Simulation summary

GGA-PBEsol run on Ca2MgPt4Al3 (P-4m2, #115), Pb atom occupying a Mg lattice site (Pb_Mg), 1 in 4 (remark: doubtful: it relaxed to a cell whose proportions differ from the given one's by over 8%) finished: density of states within about 0.4 eV of the Fermi level = 0.451 states/eV per atom
HISS run on Pd3Cu2 (C2/m) finished: volume = 13.9 Å³/atom
r²SCAN run on Ta8Ag (I4/mmm, #139), In atom occupying an Ag lattice site (In_Ag), 1 in 5 finished: substitution energy = -0.68 eV
optB86b-vdW run on WTiMo2Te8 (P-6m2), P substituting for Te (site 1 of 4), 1 in 24 finished: density of states within about 0.4 eV of the Fermi level = 0.346 states/eV per atom
PET-OMAD-S (machine-learned potential) run on Sc5Ag4In (P4/mmm, #123), (110)-oriented surface, 7.2 Å film finished: surface energy = 1.16 J/m2
HSE run on Nb8V2Mo, (100) slab, about 8 Å thick (on the ordered crystal's own axes), with W for the outermost V finished: theoretical band gap = 0.00 eV
SCAN run on Zr3SnO8 (P-43m, #215) finished: theoretical band gap = 4.65 eV
r²SCAN run on AlHfNbO6 (P42nm, #102), (100)-oriented surface, 9.3 Å film finished: theoretical smallest direct gap = 3.081 eV
BEEF-vdW run on In5GaSe4S2 (P3m1, #156), P atom occupying a S lattice site (P_S) (site 2 of 2), 1 in 6 (remark: doubtful: the moment doesn't fit the electron count, so bands are partly filled on this k-mesh) finished: net spin moment of the cell = 0.878 μB, largest spin moment on one atom = 0.180 μB
HSEsol run on GaAl2As3 (P63mc, #186), (10-10)-oriented surface, 3.5 Å film finished: theoretical band gap = 2.93 eV
GGA-PBEsol run on Mg9AlPd4Cu2 (Cm, #8), middle pair finished: density of states within about 0.4 eV of the Fermi level = 0.339 states/eV per atom, interaction energy of the pair (negative for attraction) = 0.006 eV
GGA-PBEsol run on SrPtGa3 (Cmcm) (remark: without LO-TO splitting) finished: highest zone-center phonon frequency = 225 cm-1
SevenNet-0 (machine-learned potential) run on IrAg2Zn8 (Immm), (001) surface, 11.4 Å film finished: surface energy = 0.81 J/m2
r²SCAN run on PdTe (R3m), (11-20) surface, 5.5 Å film finished: surface energy = 0.47 J/m2
vdW-DF-cx run on Mn2ZnO6 (P-31m, #162), (10-10)-oriented surface, 12.4 Å film finished: net magnetic moment = 0.44 μB/atom
r²SCAN run on Mn2Rh6B (Fm-3m, #225) finished: volume = 13.4 Å³/atom